We ran optB86b-vdW on Ag3ZrF7 in Cm and found that its computed VBM–CBM gap is 1.63 eV.